## O vacancy with added S near the amorphous HfO2/amorphous InGa3Zn2O8 interface, 0.7 Å from interface 1 on the amorphous InGa3Zn2O8 side
HISS results
remark: one site in one model; one charge is only metastable; the glass itself may hold the carrier; includes a wider rearrangement of the stack; an unsure charge correction; the same calculation in HSE06 missed its lab check
E(+6/+5) − E_V, with E_V of amorphous InGa3Zn2O8: 4.36 eV

## near-interface C_O in an a-Al2O3/a-InGa3Zn2O8 stack, 1.0 Å from interface 1 on the amorphous InGa3Zn2O8 side
TASK results
remark: one site in one model; a metastable level in HSE06; the glass itself may hold the carrier; the same calculation in HSE06 missed its lab check
E(-1/-2) − E_V, with E_V of amorphous InGa3Zn2O8: 1.78 eV